Computed values

r2SCAN+rVV10 predicts that a free-standing (110) slab of monoclinic (P21/c) ZrO2 with 8 cation layers (surface peroxide formed by adding 1 O to each face of the 39 Å² cell) (remark: not checked against measurements) has a ⟨q_Bader⟩ of cations in cation layer 1 (surface layer = 1, average of both faces) of 2.62 e, a ⟨q_Bader⟩ of cations in cation layer 2 (surface layer = 1, average of both faces) of 2.66 e, a ⟨q_Bader⟩ of cations in cation layer 3 (surface layer = 1, average of both faces) of 2.67 e and a ⟨q_Bader⟩ of cations in cation layer 4 (surface layer = 1, average of both faces) of 2.67 e.
r2SCAN+rVV10 predicts that a free-standing (100) film of 5 cation layers cut from polar orthorhombic (Pmn21) HfO2 (indexed on a 3.4 × 5.1 × 3.8 Å cell, bare) (remark: not checked against measurements) has a ⟨q_Bader⟩ of cations in cation layer 1 (surface layer = 1, average of both faces) of 2.57 e, a ⟨q_Bader⟩ of cations in cation layer 2 (surface layer = 1, average of both faces) of 2.66 e and a ⟨q_Bader⟩ of cations in cation layer 3 (surface layer = 1, average of both faces) of 2.64 e.